Computed values

ScTiAl<sub>6</sub> intermetallic (space group P4/mmm) / r2SCAN-L / N(E) within ~0.4 eV of E<sub>F</sub>: 0.417 states/eV per atom
Pt<sub>5</sub>Ag<sub>6</sub> intermetallic (space group Cm), V<sub>Ag</sub><sup>×</sup> (site 1 of 6), supercell size: 33 atoms / hybrid DFT (HSE06) / N(E) within ~0.4 eV of E<sub>F</sub>: 0.366 states/eV per atom
ScZrRh<sub>2</sub> intermetallic (space group P4/mmm) / DFT (r2SCAN) / N(E) within ~0.4 eV of E<sub>F</sub>: 0.711 states/eV per atom
Sn2Pt2S7Te (space group Cm), neutral S vacancy (site 1 of 5), 24-atom cell / GW (G0W0 from r2SCAN) / calculated largest gap near E<sub>F</sub>: 1.095 eV / calculated electronic gap between occupied and empty levels: 1.095 eV
LaPd<sub>6</sub>In intermetallic (space group P4/mmm), V<sub>Pd</sub><sup>×</sup> (next to 2 In, 2 La and 8 Pd), 32-atom cell, μ<sub>i</sub> = μ<sub>i</sub>(pure element) / SCAN+rVV10 (remark: doubtful: it includes the strain energy of another functional's geometry) / defect formation energy: 1.29 eV
ScInMnSe<sub>3</sub> (scandium indium manganese selenide) (space group Cmcm), Pb<sub>In</sub>, 1 in every 6 substituted / DFT (PBEsol) (remark: not the ground state) / unit cell dimension a: 3.873 Å / length of lattice vector b: 13.47 Å / c lattice constant: 10.34 Å / doped-site bond distance d<sub>avg</sub>, averaged over the 10 nearest neighbours: 3.246 Å / atomic volume change ΔΩ/Ω<sub>0</sub>: 0.326 %
VRh3 (space group Pm-3m) / r2SCAN+D3(BJ) (remark: doubtful: it includes the strain energy of another functional's geometry) / ΔE<sub>f</sub>: -0.42 eV/atom
Ta<sub>2</sub>Nb<sub>2</sub>CrN<sub>5</sub> (tantalum niobium chromium nitride) (space group I4mm), (1 1 0) surface plane, 6.5 Å thick film / DFT (r2SCAN) (remark: not the ground state; doubtful: the cell's symmetry or starting geometry may have kept it from a lower structure) / E<sub>vac</sub> − E<sub>F</sub>: 2.73 eV
BeGeAs<sub>2</sub> (space group I-42d) / hybrid DFT (HSE06) / ΔE<sub>f</sub>: -0.26 eV/atom
TiCu<sub>2</sub>Al intermetallic (space group P6<sub>3</sub>/mmc), V<sub>Cu</sub><sup>×</sup>, supercell size: 32 atoms / DFT (r2SCAN) / mean outward NN displacement Δr around the defect: -0.046 Å / displacement d<sub>max</sub> of the most displaced host atom: 0.155 Å
Hf<sub>2</sub>ZrAgN (hafnium zirconium silver nitride) (space group P2/m), As<sub>N</sub>, 1 in every 6 substituted / DFT (r2SCAN) / N(E) within ~0.4 eV of E<sub>F</sub>: 0.507 states/eV per atom
Sr<sub>2</sub>Au intermetallic (space group I4/mcm), Cu<sub>Au</sub>, 1 in every 8 substituted / hybrid DFT (HSE06) / N(E) within ~0.4 eV of E<sub>F</sub>: 0.637 states/eV per atom
FeIr2Pd (space group R3m), (11-20) surface, 5.4 Å film / hybrid DFT (HSE06) / magnetization M: 1.05 μB/atom
Hf<sub>2</sub>Ta<sub>3</sub>Si<sub>4</sub> (hafnium tantalum silicide) (space group P2<sub>1</sub>/c), (1 0 0) surface plane, 12.8 Å thick film / r2SCAN+SOC (remark: doubtful: it includes the strain energy of another functional's geometry) / surface energy γ: 2.00 J m⁻²
ScInAl2N4 (space group P3m1), (11-20) surface, 8.3 Å film / DFT (r2SCAN) / surface energy γ: 1.51 J m⁻²
RuIr<sub>2</sub>Co<sub>2</sub> intermetallic (space group P-3m1) / SevenNet-l3i5 (machine-learned potential) / C44: 81.66 GPa / Poisson's ratio from the Hill-averaged bulk and shear moduli: 0.332 / polycrystalline longitudinal elastic wave velocity v<sub>l</sub>: 5.093 km s⁻¹ / polycrystalline shear wave velocity: 2.555 km s⁻¹ / θ<sub>D</sub> from the mean sound velocity: 362.1 K